- reaction Ru(C2H5)Cp(CO)2* → Ru(cyclo[CCHCHCHCH])(C2H5)(CO)2* + H* on Ru(10-15) precovered with 8.9 O per nm², simulation cell of 1.69 nm² in the surface plane: harmonic transition-state theory on r2SCAN+rVV10//rev-vdW-DF2 (remark: the same calculation in rev-vdW-DF2 missed its lab check on clean surfaces' barriers; the layer rearranges into a higher form than its reference, and a lower one may exist; the layer has a lower arrangement that the search missed; the search may have missed a lower arrangement of the layer; may be too fast, as any rise to the separated fragments isn't counted) log10 k$_f$(200 °C) in s⁻¹ 7.5, log10 k$_f$(300 °C) in s⁻¹ 8.6, log10 k$_f$(400 °C) in s⁻¹ 9.3